Calculated properties

With r2SCAN+rVV10, we obtain for a free-standing (011) slab of polar orthorhombic (Pca21) Hf0.5Zr0.5O2 with 8 cation layers (c as the polar axis, Hf and Zr alternating plane by plane, each face of the 37 Å² slab cell carrying 1 × (NH instead of O)) (remark: not checked against measurements; it may have no barrier to the lower form; sensitive to the arrangement of H; only metastable; the k-mesh can miss a band edge) an ionisation energy E_I on the P+ side of 5.08 eV, an IP (P⁻ surface) of 6.21 eV, an EA (positive polar face) of 1.92 eV, an electron affinity (negative polarization face) of 3.05 eV and a theoretical energy gap (counting any surface states) of 3.16 eV.